Computed values

According to r²SCAN+rVV10, La4SI5 (C2/m) has an electric field gradient (EFG) Vzz at sulfur nuclei of 1.50 ×10²¹ V/m², a S-site field-gradient asymmetry parameter of 0.48, a size of the S NMR quadrupolar coupling CQ of 2.52 MHz and a highest NQR transition frequency for S of 1.31 MHz.